At the PBEsol level, tetragonal Au3Cd2 intermetallic [I4/mmm] (remark: doubtful: it relaxed to a cell whose proportions differ from the given one's by over 8%) shows a formation energy of -0.14 eV per atom.